r2SCAN+rVV10 run on (10-10) CaGa15Sb15Te surface (space group R3m) (remark: perhaps lowered by a distortion) finished: E_surf = 0.74 J/m^2
DFT (r2SCAN) run on (130) OSnTi3 surface (space group Cmcm) finished: E_surf = 1.16 J/m^2
DFT (r2SCAN) run on MnCoSi2 (space group P21), (101) surface finished: E_surf = 1.77 J/m^2
DFT-PBEsol run on LuPa3N4 (space group P4/nmm), (112) surface finished: E_surf = 2.04 J/m^2